[vdW-DF2] Hf(NMe2)4 adsorbed on bare CoSi2(111), ending in a Si-Co-Si trilayer, molecular adsorption, coverage 0.91 nm⁻²: length of the shortest adsorbate-to-surface N-Si bond = 1.92 Å
[r²SCAN+rVV10] Hf(NEt2)4 adsorbed on dried amorphous SiO2, with strained, exposed Si and 1.4 free OH per nm², molecular adsorption, coverage 0.34 nm⁻² (remark: one small patch, and a learned potential made the glass; the surface is metastable, as it has a lower form; at best metastable, as a reacted form is lower in r2SCAN+rVV10): length of the shortest adsorbate-to-surface N-Si bond = 1.89 Å, largest change in d(Hf–N) from the free to the adsorbed molecule = 0.355 Å, largest change in d(C–N) from the free to the adsorbed molecule = 0.052 Å, largest change in d(C–H) from the free to the adsorbed molecule = -0.018 Å
[rev-vdW-DF2] SiF2N(CH3)2 on (010)-oriented NiSi with a mixed Ni/Si terminating layer (crystal axes chosen so that b < a < c): d(N_ads–Si_surf), shortest = 1.96 Å, d(Si_ads–Ni_surf), shortest = 2.21 Å, C–N bond length in the adsorbate = 1.50 Å, N–Si bond length in the adsorbate = 1.93 Å, Si–F bond length in the adsorbate = 1.62 Å
[r²SCAN+rVV10] atomic N adsorbed on Si(111), with one Cl on each top Si atom, coverage 0.87 per nm² (remark: a bond of the surface opens): length of the shortest adsorbate-to-surface N-Si bond = 1.71 Å
[rev-vdW-DF2] CH3C(CH3)N adsorbed on Si-terminated hexagonal MoSi2(10-11): d(N_ads–Si_surf), shortest = 1.82 Å, d(N_ads–Mo_surf), shortest = 2.23 Å, C–C bond length in the adsorbate = 1.50 Å, C–N bond length in the adsorbate = 1.30 Å
[rev-vdW-DF2] Me-amd adsorbed on Si-terminated MnP-type RhSi(011) (axes b < a < c), Me-amd: N,N'-dimethylacetamidinate: d(N_ads–Si_surf), shortest = 1.86 Å, maximum C-N bond length within the adsorbate = 1.48 Å, C–C bond length in the adsorbate = 1.51 Å
[r²SCAN+rVV10] NH3 adsorbed at the a-Si3N4 surface with 4.3 nm⁻² NH2 and 4.3 nm⁻² NH, molecular adsorption, coverage 0.86 nm⁻² (remark: one small patch, and a learned potential made the glass; the surface is metastable, as it has a lower form): length of the shortest adsorbate-to-surface N-Si bond = 2.05 Å, shortest N-H···N hydrogen bond length, from the adsorbate's H to the acceptor = 2.02 Å, largest change in d(N–H) from the free to the adsorbed molecule = 0.012 Å
[r²SCAN+rVV10] SiMe2(NMe2)2 adsorbed on bare Si0.5Ge0.5(100), with buckled dimers (p(2×2)), molecular adsorption, coverage 0.82 nm⁻² (remark: one random arrangement of the alloy; at best metastable, as a reacted form is lower in r2SCAN+rVV10): length of the shortest adsorbate-to-surface N-Si bond = 1.97 Å, largest change in d(Si–N) from the free to the adsorbed molecule = 0.156 Å, largest change in d(C–N) from the free to the adsorbed molecule = 0.050 Å, largest change in d(Si–C) from the free to the adsorbed molecule = -0.019 Å
[rev-vdW-DF2] iPr-dad adsorbed on Si-terminated NiSi2(111), iPr-dad: 1,4-diisopropyl-1,4-diazabutadiene: d(N_ads–Si_surf), shortest = 1.75 Å, length of the longest C-C bond within the adsorbed species = 1.53 Å, maximum C-N bond length within the adsorbate = 1.49 Å
[rev-vdW-DF2] SiBr2N(CH3)2 surface species on a Mo3Si(110) slab with silicon termination: d(N_ads–Si_surf), shortest = 1.98 Å, d(Si_ads–Mo_surf), shortest = 2.49 Å, nearest-neighbour distance from adsorbate Si to surface Si = 2.65 Å, d(Br_ads–Mo_surf), shortest = 2.85 Å, maximum C-N bond length within the adsorbate = 1.49 Å, N–Si bond length in the adsorbate = 1.91 Å
[rev-vdW-DF2] atomic N adsorbed on Si-terminated C54-TiSi2(111): d(N_ads–Si_surf), shortest = 1.75 Å, d(N_ads–Ti_surf), shortest = 2.10 Å
[rev-vdW-DF2] NH2 on tetragonal WSi2(112) with Si termination: d(N_ads–Si_surf), shortest = 1.72 Å, N–H bond length in the adsorbate = 1.02 Å